The reaction HfCl4 → HfCl4* (between the inhibitors) at a full inhibitor layer of aniline (bound by aniline → aniline*; 3.3 per nm²), less one molecule per cell, on a-HfO2 with 6.7 F/nm² (1.19 nm² slab cell, gas phase at 10 Pa) was studied in transition-state theory on ωB97M-V//r²SCAN+rVV10 (remark: not checked against measurements; a lower path may exist; from a constrained structure, not a true saddle; one patch of a glass that a learned potential made; the slab has a lower form; the top may be a constrained point on the way into the layer; with estimated vibrations), where its log10 of the rate constant of the reaction from the adsorbed state in s⁻¹ (250 °C) equals 6.4.
Within transition-state theory on optB88-vdW//r²SCAN+rVV10, the reaction Hf(NMe2)4 → C8H23HfN4* + H* (by C-H scission; Hf(NMe2)4 = tetrakis(dimethylamido)hafnium) at a full inhibitor layer of butyltrihydroxysilane (bound by Si(nBu)(OH)3 → SiC4H11O3* + ½ H2; 5.4 per nm²), less one molecule per cell, on bare W(110) (1.48 nm² cell, gas at 10 Pa) (remark: not checked against measurements; from a constrained structure, not a true saddle; the reference layer relaxed to a lower form; with estimated vibrations) is found to have a log10 of the rate constant of the reaction from the adsorbed state in s⁻¹ (250 °C) of -41.7.
The reaction Hf(OiPr)4 → Hf(OiPr)3* + OiPr* (Hf(OiPr)4 = tetraisopropoxohafnium) at a full inhibitor layer of acetic acid (bound by AcOH → C2H3O2* + ½ H2; 6.7 per nm²), less one molecule per cell, on bare Cu(111) (1.48 nm² cell, gas at 10 Pa) was studied in transition-state theory on rev-vdW-DF2//r²SCAN+rVV10 (remark: not checked against measurements; the inhibitors move aside, over an unknown barrier; with estimated vibrations), where its log10 of the rate constant of the reaction from the adsorbed state in s⁻¹ (250 °C) equals -0.9.
The reaction O-[C6H15Si]* + HfCl4 → O-HfCl3* + [C6H15Si]Cl at a full inhibitor layer of (tert-butyl)(dimethylamino)dimethylsilane (bound by SiMe2(tBu)(NMe2) + H* → SiC6H15* + C2H7N; 2.1 per nm²) on amorphous SiO2 with 4.1 OH per 100 Å² of surface (1.45 nm² slab cell, gas phase at 10 Pa) was studied in transition-state theory on ωB97M-V//r²SCAN+rVV10 (remark: not checked against measurements; one patch of a glass that a learned potential made; the slab has a lower form; with estimated vibrations), where its log10 of the rate constant of the reaction from the adsorbed state in s⁻¹ (250 °C) equals -9.0.
The reaction GaCl3 → GaCl2* + Cl* at a full inhibitor layer of aniline (bound by aniline → C6H6N* + ½ H2; 4.5 per nm²) on bare TiN(100) (1.78 nm² cell, gas at 10 Pa) was studied in transition-state theory on optB88-vdW//r²SCAN+rVV10 (remark: not checked against measurements; from a constrained structure, not a true saddle; its electronic state is in doubt; other bonds change too; the top may be a constrained point on the way into the layer; with estimated vibrations), where its log10 of the rate constant of the reaction from the adsorbed state in s⁻¹ (250 °C) equals 2.2.
The reaction Hf(NEtMe)4 → Hf(NEtMe)3* + NEtMe* (Hf(NEtMe)4 = tetrakis(ethylmethylamido)hafnium) at a full inhibitor layer of pyridine (bound by pyridine → pyridine*; 2.5 per nm²) on clean (0001) surface of ruthenium (1.57 nm² slab cell, gas phase at 10 Pa) was studied in transition-state theory on rev-vdW-DF2//r²SCAN+rVV10 (remark: not checked against measurements; an unconfirmed saddle; the inhibitors move aside, over an unknown barrier; with estimated vibrations), where its log10 of the rate constant of the reaction from the adsorbed state in s⁻¹ (250 °C) equals -2.3.